Pb4Zr3TiO12 (No. 6) by hybrid DFT (HSE06) → atomic volume 14.1 Å3/atom
Bi(TeO3)I (P21/c) by r2SCAN+rVV10 → net spin moment 0.00 μ_B/atom
Pb8U3Te5O32 (P-1) by hybrid DFT (HSE06) → net spin moment 0.00 μ_B/atom
Sr4ZrTi3O12 (No. 107), gap: own by r2SCAN with the gap of HSE06, with independent particles → largest principal refractive index in the long-wavelength limit 2.13, effective single-oscillator energy 7.9 eV
RbLuMgS3(010) slab (No. 63) by DFT (r2SCAN) → surface energy γ 0.26 J/m^2
Hf2ZrO(021) slab (No. 65) by DFT (r2SCAN) → surface energy γ 1.98 J/m^2
SrZnSb2 (No. 62) by Meep, on r2SCAN+rVV10 → extinction ratio of the wire grid at 365 nm 36.1 dB, wire-grid transmittance T at λ = 365 nm 64 %
Ta2V2CN (No. 8), spin-orbit: if heavy by Eliashberg theory (on r2SCAN's linear response, with PBEsol's spin-orbit correction) → ξ_clean (r²SCAN, incl. spin-orbit coupling correction, if any) 552 nm, λ⟨ω²⟩ (r2SCAN, with any SOC correction) 565 meV²